r2SCAN+D3(BJ) gives ScSb3Se6 (R3m) a mean electron mass of 0.23 electron masses.
r2SCAN+rVV10 gives SnPbSi2O8 (P2/m) a mean electron mass of 0.28 electron masses.
GFN1-xTB (tight binding) gives AlB4N5 (Imm2) (remark: doubtful) a mean electron mass of 1.44 electron masses.
PBEsol gives Mg2CdZn3O6 (P3m1) a mean electron mass of 0.24 electron masses.
r2SCAN+D3(BJ) gives ordered SbSeBr0.75Cl0.25 (P3m1) a mean electron mass of 0.33 electron masses.
SOGGA predicts that NaCa2SbO (P4/mmm) has a mean electron mass of 0.13 electron masses.
LDA+U predicts that Ca2CuO2Br (R-3m) has a mean electron mass of 0.59 electron masses.
mBJ gives Y2SnSe4 (C2/m) (remark: doubtful) a mean electron mass of 0.69 electron masses.